transition-state theory on rev-vdW-DF2//r²SCAN+rVV10 predicts that the etch step (*Si)2(*SiCl)SiCl + HCl(g) → (*Si)(*SiCl)SiCl2 + *SiH (HCl breaking the Si-Si back bond) on Si(100)-(2×1):Cl with one Cl on each dimer atom (1.18 nm² cell) (remark: r2SCAN+rVV10 missed its lab check on barriers) has a log10 of the rate of crossing the barrier in s⁻¹ (from the gas at 1 Torr, per free site, 25 °C) of -20.3, a log10 of the rate of crossing the barrier in s⁻¹ (from the gas at 1 Torr, per free site, 250 °C) of -10.4, a log10 of the rate of crossing the barrier in s⁻¹ (from the gas at 1 Torr, per free site, 600 °C) of -5.0 and a log10 of the rate constant of crossing the barrier in s⁻¹ (from the adsorbed state, 25 °C) of -13.7.
transition-state theory on HSE06-D3(BJ)//r²SCAN+rVV10 with a ωB97M-V cluster correction predicts that the etch step (*O)3Si(CH3) + HF(g) → (*O)2SiF(CH3) + *OH (HF breaking the Si-O back bond) on amorphous SiO2 with a surface Si-CH3 density of 4.1 nm⁻² (at the Si that starts bonded to O at 1.62, O at 1.64, O at 1.67 and C at 1.85 Å, whose 1.62 Å bond breaks, 1.45 nm² cell) (remark: r2SCAN+rVV10 missed its lab check on barriers; may include the release of crowding strain; one patch of a glass that a learned potential made; one site of one small amorphous model) has a log10 of the rate of crossing the barrier in s⁻¹ (from the gas at 1 Torr, per free site, 25 °C) of -11.1, a log10 of the rate of crossing the barrier in s⁻¹ (from the gas at 1 Torr, per free site, 250 °C) of -5.3, a log10 of the rate of crossing the barrier in s⁻¹ (from the gas at 1 Torr, per free site, 600 °C) of -2.2, a log10 of the rate constant of crossing the barrier in s⁻¹ (from the adsorbed state, 25 °C) of -7.3, a log10 of the rate constant of crossing the barrier in s⁻¹ (from the adsorbed state, 250 °C) of 0.8 and a log10 of the rate constant of crossing the barrier in s⁻¹ (from the adsorbed state, 600 °C) of 5.1.